formula; symmetry; system; functional; remark; result
Ir2Ni5Ga; #69; (110)-oriented surface, 8.3 Å thin film; r2SCAN; -; electronic density of states near the Fermi level (within about 0.2 eV) 1.430 states/eV per atom
TiRuAgAl; #119; (100)-oriented surface, 7.5 Å thin film; HSEsol; -; electronic density of states near the Fermi level (within about 0.2 eV) 0.387 states/eV per atom
Sr2Ni2Sn2N; #12; (010)-oriented surface, 6.2 Å thin film; PBEsol; -; electronic density of states near the Fermi level (within about 0.2 eV) 0.547 states/eV per atom
1T-titanium ditelluride; -; -; rev-vdW-DF2; -; "electronic density of states near the Fermi level (within about 0.2 eV) 0.501 states/eV per atom; Fermi velocity averaged over the Fermi surface 4.143 10⁵ m/s"
LaYGa2; #123; (110)-oriented surface, 10.2 Å thin film; optB88-vdW; -; electronic density of states near the Fermi level (within about 0.2 eV) 0.701 states/eV per atom
D019 WIr3; -; -; LDA; doubtful; electronic density of states near the Fermi level (within about 0.2 eV) 0.523 states/eV per atom
Zr3ZnO; #63; (110)-oriented surface, 9.7 Å thin film; r2SCAN; -; electronic density of states near the Fermi level (within about 0.2 eV) 0.880 states/eV per atom
Hf2TiCrN4; #119; (100)-oriented surface, 6.6 Å thin film; PBEsol; -; "electronic density of states near the Fermi level (within about 0.2 eV) 0.391 states/eV per atom; maximum local spin moment 2.561 Bohr magnetons"
SrY4In5; #123; (101)-oriented surface, 11.1 Å thin film; PBEsol; doubtful; electronic density of states near the Fermi level (within about 0.2 eV) 0.882 states/eV per atom
Ta2NbAl2; -; (100)-cut slab, around 14 Å in thickness, indices relative to the ordered structure's axes, outermost Al exchanged for Zn; r2SCAN; -; electronic density of states near the Fermi level (within about 0.2 eV) 0.722 states/eV per atom
Ag4Cu; #129; (100)-oriented surface, 4.3 Å thin film; PBEsol; -; electronic density of states near the Fermi level (within about 0.2 eV) 0.321 states/eV per atom
Cu2Al5; #139; -; WC; -; electronic density of states near the Fermi level (within about 0.2 eV) 0.372 states/eV per atom